{"formula": "aqueous substitution reaction between CH₃COOH and Ge(OH)₃(OGe(OH)₃) yielding Ge(OH)₃(OC(O)(CH₃)) and Ge(OH)₄", "case": "1 M undissociated species in pure water, implicit solvent only", "xc": "DLPNO-CCSD(T)/CBS//B3LYP-D4 plus ωB97M-V/SMD solvation", "remark": "checked against only a few measurements", "reaction free energy at 25 °C [kJ/mol]": 6.4}
{"formula": "gaseous HfCpF3", "case": "name: (cyclopentadienyl)trifluorohafnium", "xc": "ωB97X-D3(BJ)", "Hf partial atomic charge (Hirshfeld) [e]": 0.81, "charge on the Cp moiety from Hirshfeld population analysis [e]": 0.05, "Hirshfeld atomic charge of each F [e]": -0.28}
{"formula": "added potassium atom in borosilicate glass with B:Si = 4:15", "case": "charge state +1, averaged over the lowest-energy site in each cell", "xc": "DFT-r2SCAN", "remark": "this method missed its lab check; the glass is a bond-switching model", "NN distance around K [Å]": 2.75}
{"formula": "near-interface oxygen vacancy in a-HfO₂/a-Al₂O₃", "case": "z = 0.5 Å into a-HfO₂ (z = 0 at interface 2), bonding neighbors: 1 Al, 3 Hf", "xc": "DFT-r2SCAN", "remark": "one site in one model; a metastable level in HSE06; not converged with the cell's size; a lower structure may be missing; the same calculation in HSE06 missed its lab check", "thermodynamic transition level ε(+2/+1) relative to the valence band maximum of amorphous HfO₂ [eV]": 3.50}